{"compound": "MnHfSb2O8", "space_group": "Cmmm, no. 65", "system": "(010) surface, terminated by 2 O over MnHfSb2O4, from the bulk band edges", "method": "r²SCAN+U", "electron affinity [eV]": 5.56}